Simulation summary

When SrCaCu₄Al₆ (space group P6/mmm) is calculated with PET-OMAD-S (machine-learned potential), the elastic constant C44 is 57.55 GPa, the highest zone-centre vibration of the computed cell is 402.5 cm⁻¹, the energy of mixing from SrCu2Al3 and CaCu2Al3 in the P6/mmm structure is 1.412 meV/atom, the Poisson's ratio (Hill average) is 0.231, the longitudinal speed of sound in a polycrystal is 5.796 km/s and the transverse speed of sound in a polycrystal is 3.429 km/s.
When Mg₁₂PdIn₃ (space group P4/mmm) is calculated with PET-OMat-S (machine-learned potential), the elastic constant C44 is 22.51 GPa and the Poisson's ratio (Hill average) is 0.320.